DFT results

We ran DFT (r2SCAN) on CrMo2Si6 [#69] and found that its compression modulus is 215 GPa.
We ran DFT (r2SCAN) on CoNa2S2 [#115] and found that its theoretical Eg (direct) is 1.21 eV.